the aqueous cleavage of the Si-N bond of SiF3-NHSiH3 (a cluster model of silicon nitride) by H3PO4, 4 further explicit waters, etchant at 1 mol/L, associative path by ωB97M-V/C-PCM//B3LYP-D4 (remark: this method missed its lab check; in ωB97M-V/SMD it lies below a neighboring minimum, so is no barrier from that side) -> G_rel of the 4th TS (H transfer, 25 °C, zero at separated reactants) -28.6 kJ/mol
cubic ordered In₀.₂₅Al₀.₇₅As (P-43m), substitutional Sr impurity at the In site (Sr_In), ordered alloy by DD-RSH-CAM -> nearest-neighbour Sr–As distance, charge state +1 2.88 Å, off-center displacement of Sr (charge state +1) 0.68 Å, nearest-neighbour Sr–As distance, charge state 0 2.87 Å, off-center displacement of Sr (charge state 0) 0.42 Å, nearest-neighbour Sr–As distance, charge state -1 2.84 Å, off-center displacement of Sr (charge state -1) 0.05 Å
tetragonal perovskite lead titanium oxide, Li interstitial defect (Liᵢ), growth conditions chosen to minimise the dopant's formation energy, Li chemical potential -2.26 eV referenced to the element by r2SCAN with HSE06 band edges + a hydrogenic model with r2SCAN's band mass (remark: a lower state may be missing; not checked against measurements) -> defect formation energy at the valence band maximum (q = 0) 2.58 eV
beta-trisilicon tetranitride, H interstitial defect neighboring Si on the N site (Hᵢ–Si_N), on N bonded to 3 Si at 1.74 Å on average, magnetization 1 μB per cell at charge -1 and 0 μB per cell at charge -2, not the lowest-energy form at charge -2 by HSE06 + one-dimensional multiphonon theory (remark: one charge is never the lowest (negative U); the pair isn't bound at some charges; depends on where the coupling is taken; such values missed their lab check badly, and real capture can be far faster) -> direct nonradiative multiphonon electron capture cross section at T = 300 K, initial charge state -1 9.9e-18 cm², direct nonradiative multiphonon electron capture cross section at T = 150 K, initial charge state -1 1.3e-18 cm², direct nonradiative multiphonon electron capture cross section at T = 450 K, initial charge state -1 2.5e-17 cm², electron capture coefficient Cn at 300 K by direct multiphonon capture, initial charge state -1 1.4e-10 cm³/s, activation energy of the electron capture cross-section near 300 K, charge state -1 0.07 eV
Ru(Me-amd)2(CO)2 adsorbed on Al/Ru-terminated RuAl(110), Me-amd: N,N'-dimethylacetamidinate by r2SCAN+rVV10//rev-vdW-DF2 (remark: the same calculation in rev-vdW-DF2 missed its lab check; some starts fell apart, so it may be short-lived; the slab's lower magnetic state isn't used) -> chemisorption or physisorption energy (negative if bound) -4.88 eV, formation energy referenced to solid Ru and gas-phase CH₄, NH₃, H₂O and H₂ 10.04 eV
aqueous oxidation of the Ge-Si bond of GeH2-Si on an edge of a ten-atom cage cut from silicon and capped with H, as on a (100) face, with Si elsewhere (a cluster model of SiGe) by peracetic acid, 1 M etchant, +3 explicit H2O, multi-step oxidation by PBE0-D3(BJ)/SMD//B3LYP-D4 (remark: this method missed its lab check; ωB97M-V's barriers for Ge and SiGe are far above those from measured etch rates) -> largest free energy barrier at 25 °C measured from the reactants or any preceding minimum 104.7 kJ/mol, log10 of the Eyring rate constant per bond (s⁻¹) at 25 °C and 1 M etchant -5.6
Mn in place of an interfacial Ni atom in the NiAl(110)/Ru(0001) coincidence cell, 0.93 nm² of interface per solute atom, supercell with 8:15 surface cells, rotation angle 30°, in-plane strains in Ru of -0.2% and -2.2% by RPBE (remark: the same calculation in r2SCAN missed its lab check; an idealized interface, with no sites tried inside the Ru; the conductor would break within itself first) -> Rice-Wang ΔW_sep per solute, solute retained on the cleaved NiAl surface (< 0 embrittling) 0.35 eV
inward migration of phosphorus at the Si/Ti-terminated (0001) surface of Ti₅Si₃, phosphorus at 2.1 atoms per nm², moving from its lowest energy minimum at depths up to 2.15 Å to its lowest at depths of 2.15 to 4.3 Å by r2SCAN+rVV10 + harmonic transition-state theory on rescaled rev-vdW-DF2 geometries and vibrations (remark: not checked against measurements; the slab may have a lower magnetic state) -> rate constant at 200 °C expressed as log₁₀(k/s⁻¹) -25.9, rate constant at 300 °C expressed as log₁₀(k/s⁻¹) -19.1, rate constant at 400 °C expressed as log₁₀(k/s⁻¹) -14.3